Computed values

## ZrPdGe (space group Pnma)
PET-OMat-S (machine-learned potential) results
cell volume per atom: 17.4 Å^3/atom